Computed values

Formula; Space group; System; Theory; Remark; Result
αII-vanadyl phosphate; -; Li(i); r2SCAN+rVV10 with HSE06 band edges; -; "(1+/0) CTL above the VBM 2.23 eV; (1+/0) CTL below the CBM 0.87 eV"
IGZO; P2/m, #10; V(Ga)–Hf(In) pair, an ordered alloy; r²SCAN; "Hf_In–v_Ga(+3) can rearrange into a lower defect; the host may rearrange around Hf_In–v_Ga(+3); Hf_In–v_Ga(+2) can rearrange into a lower defect; the host may rearrange around Hf_In–v_Ga(+2); Hf_In–v_Ga can rearrange into a lower defect"; (3+/2+) CTL above the VBM -0.30 eV
Ba3In2O6; I4/mmm, #139; F(O), site 4e at 0 0 0.3; r2SCAN with HSE06 band edges; -; "(1+/0) CTL above the VBM 2.09 eV; (1+/0) CTL below the CBM 0.01 eV"
diamond cubic Si; Fd-3m; Ge on Si's site next to interstitial Fe; r²SCAN; -; (1+/0) CTL above the VBM 0.16 eV
Ba2Sn; Pnma, #62; C(Sn); DD-RSH-CAM; further charges may be stable; "(2+/0) CTL above the VBM 0.03 eV; (2+/0) CTL below the CBM 0.21 eV"
sodium thioarsenite; P2_13, #198; V(As); HSE; further charges may be stable; "(1+/1-) CTL above the VBM 1.73 eV; (1+/1-) CTL below the CBM 1.70 eV; (1-/3-) CTL above the VBM 2.22 eV; (1-/3-) CTL below the CBM 1.21 eV"
yttrium carbodiimide; C2/m, #12; S(N), site 4i at 0.01 0 0.24; HSE; -; "(1+/1-) CTL above the VBM 2.50 eV; (1+/1-) CTL below the CBM 1.07 eV"
HgCd2O3; R-3m; In on Cd's site; HSE; further charges may be stable; "(1+/0) CTL above the VBM 1.30 eV; (1+/0) CTL below the CBM 0.02 eV"
ScTiSbO6; P-31c, #163; V(O); HSE; further charges may be stable; "(2+/0) CTL above the VBM 2.52 eV; (2+/0) CTL below the CBM 1.92 eV"
Ag2CdSnSe2S2; Fmm2, #42; F(S); HSE; -; "(1+/0) CTL above the VBM 0.89 eV; (1+/0) CTL below the CBM 0.01 eV"
tritin octafluoride; P2_1/c, #14; S(F), site 4e at 0.31 0.04 0.14; HSE; further charges may be stable; "(3+/2+) CTL above the VBM 0.35 eV; (3+/2+) CTL below the CBM 4.15 eV; (2+/1+) CTL above the VBM 0.81 eV; (2+/1+) CTL below the CBM 3.69 eV; (1+/1-) CTL above the VBM 1.67 eV; (1+/1-) CTL below the CBM 2.83 eV"
hafnium disulfide; R-3m, #166; Sc(Hf); HSE; -; "(0/1-) CTL above the VBM 0.03 eV; (0/1-) CTL below the CBM 1.75 eV"
Bi6SeO12; R-3, #148; Mg(Bi); r2SCAN with HSE06 band edges; further charges may be stable; "(1+/1-) CTL above the VBM 0.90 eV; (1+/1-) CTL below the CBM 2.13 eV"
Mg6CdZnO8; P4/mmm; V on Mg's site, site 1b at 0 0 0.5; HSE; -; "(2+/1+) CTL above the VBM 0.10 eV; (2+/1+) CTL below the CBM 2.87 eV; (1+/0) CTL above the VBM 1.67 eV; (1+/0) CTL below the CBM 1.30 eV"
MgCd3O4; P-43m, #215; In(Cd); HSE; -; "(1+/0) CTL above the VBM 1.80 eV; (1+/0) CTL below the CBM 0.03 eV"
MgHgCd2S4; I-42m; Eu on Hg's site; HSE; -; "(1+/0) CTL above the VBM 0.67 eV; (1+/0) CTL below the CBM 1.55 eV"
α-quartz silica; -; Cu(i)–C(O) pair; PBE0; -; "(2+/1+) CTL above the VBM 1.34 eV; (1+/0) CTL above the VBM 3.52 eV; (0/1-) CTL above the VBM 5.66 eV"
zircon-type hafnium silicate; -; H(i)–H(i) pair; HSE; -; "(2+/0) CTL above the VBM 3.85 eV; (2+/0) CTL below the CBM 3.39 eV; (0/2-) CTL above the VBM 5.50 eV; (0/2-) CTL below the CBM 1.74 eV"
fluorite calcium fluoride; -; O(F)–La(Ca) pair; r²SCAN; the host may rearrange around La_Ca–O_F(+2); (2+/1+) CTL above the VBM 0.48 eV
bismuth oxyselenide; C2/c, #15; F(O); HSE; -; "(1+/0) CTL above the VBM 1.61 eV; (1+/0) CTL below the CBM 0.00 eV"
ZnAlAsSe; R3m, #160; V(As); DD-RSH-CAM; further charges may be stable; "(3+/1+) CTL above the VBM 0.84 eV; (3+/1+) CTL below the CBM 2.00 eV; (1+/1-) CTL above the VBM 1.46 eV; (1+/1-) CTL below the CBM 1.38 eV; (1-/3-) CTL above the VBM 2.67 eV; (1-/3-) CTL below the CBM 0.16 eV"
Zn2TaN3; Cmc2_1, #36; Zn(N), site 4a at 0 0.35 0.86; r2SCAN with HSE06 band edges; further charges may be stable; "(3+/2+) CTL above the VBM 1.55 eV; (3+/2+) CTL below the CBM 1.95 eV; (2+/1+) CTL above the VBM 1.78 eV; (2+/1+) CTL below the CBM 1.71 eV; (1+/0) CTL above the VBM 2.36 eV; (1+/0) CTL below the CBM 1.13 eV"
chalcopyrite ZnSiSb2; -; Fe(Zn); r2SCAN+rVV10 with HSE06 band edges; -; "(0/1-) CTL above the VBM 0.46 eV; (0/1-) CTL below the CBM 0.71 eV"
Pr2(HPO3)3·H2O; P2_1/c, #14; C(O), site 4e at 0.34 0.12 0.8; HSE; 4f levels left out; "(1+/0) CTL above the VBM 3.09 eV; (1+/0) CTL below the CBM 4.34 eV; (0/2-) CTL above the VBM 4.60 eV; (0/2-) CTL below the CBM 2.83 eV"
bixbyite indium oxide; -; O(i)–O(i) pair; PBE0; -; "(2+/1+) CTL above the VBM 1.07 eV; (1+/0) CTL above the VBM 1.48 eV; (0/2-) CTL above the VBM 2.79 eV"
perovskite yttrium scandate; -; Zr(Sc); DD-RSH-CAM; -; "(1+/0) CTL above the VBM 6.33 eV; (1+/0) CTL below the CBM 1.40 eV; (0/2-) CTL above the VBM 6.38 eV; (0/2-) CTL below the CBM 1.35 eV; (2-/3-) CTL above the VBM 7.37 eV; (2-/3-) CTL below the CBM 0.36 eV"
LiMg2RuH7; P6_3/mmc, #194; Tb(Li); r2SCAN with HSE06 band edges; "further charges may be stable; 4f levels left out"; "(2+/1+) CTL above the VBM 3.67 eV; (2+/1+) CTL below the CBM 0.88 eV"
ZnO2; Pa-3; N on O's site; r2SCAN with HSE06 band edges; -; "(1+/0) CTL above the VBM 0.77 eV; (1+/0) CTL below the CBM 3.70 eV; (0/1-) CTL above the VBM 2.09 eV; (0/1-) CTL below the CBM 2.38 eV"
AgBiP2S6; P-1, #2; F(S), site 2i at 0.18 0.82 0.08; r2SCAN+rVV10 with HSE06 band edges; -; "(1+/1-) CTL above the VBM 1.49 eV; (1+/1-) CTL below the CBM 0.42 eV"
CdGa4P4S; R3m, #160; Si(Ga), site 3a at 0 0 0.4; HSE; -; "(1+/0) CTL above the VBM 2.34 eV; (1+/0) CTL below the CBM 0.02 eV"
B1 lithium hydride; -; V(H); DD-RSH-CAM; -; "(1+/0) CTL above the VBM 3.42 eV; (1+/0) CTL below the CBM 1.67 eV; (0/1-) CTL above the VBM 4.59 eV; (0/1-) CTL below the CBM 0.50 eV"
LiSr2(CN2)Br3; Fd-3m, #227; V(N); r2SCAN with HSE06 band edges; -; "(1+/0) CTL above the VBM 4.23 eV; (1+/0) CTL below the CBM 1.00 eV; (0/1-) CTL above the VBM 4.58 eV; (0/1-) CTL below the CBM 0.65 eV; (1-/2-) CTL above the VBM 5.06 eV; (1-/2-) CTL below the CBM 0.16 eV"